Vacancy-assisted Si migration in hexagonal VN (vanadium(III) nitride) (No. 187) (on V's site, paired with a vacancy of V) was studied in RPBE on r²SCAN geometries (remark: the same calculation in r2SCAN missed its lab check; a structure wasn't relaxed in its final electronic state), where its activation energy of diffusion at a fixed vacancy concentration equals 1.89 eV.

Vacancy-assisted Nb migration in trigonal intermetallic Ni₂Al₃ (No. 164) (on Al's site, paired with a vacancy of Al) was studied in PBEsol on r²SCAN geometries (remark: the same calculation in r2SCAN missed its lab check; a structure wasn't relaxed in its final electronic state; an upper bound), where its activation energy of diffusion at a fixed vacancy concentration equals 0.40 eV.

Co migration by the vacancy mechanism in PtAl2 (Fm-3m) (on Al's site, paired with a vacancy of Al) was studied in PBEsol on r²SCAN geometries (remark: the same calculation in r2SCAN missed its lab check), where its activation energy of diffusion at a fixed vacancy concentration equals 1.04 eV.

Within r²SCAN, vacancy-assisted Pt migration in hexagonal Ti₃SiC₂ (titanium carbosilicide) (No. 194) (on Si's site, paired with a vacancy of Si) (remark: this method missed its lab check) is found to have an activation energy of diffusion at a fixed vacancy concentration of 0.58 eV.

Vacancy-assisted W migration in hexagonal MoC (molybdenum monocarbide) (No. 187) (on Mo's site, paired with a vacancy of Mo) was studied in PBEsol on r²SCAN geometries (remark: the same calculation in r2SCAN missed its lab check), where its activation energy of diffusion at a fixed vacancy concentration equals 3.51 eV.

Co migration by the vacancy mechanism in OsAl (Pm-3m) (on Os's site, paired with a vacancy of Os) was studied in r²SCAN (remark: this method missed its lab check; an upper bound), where its activation energy of diffusion at a fixed vacancy concentration equals 2.72 eV.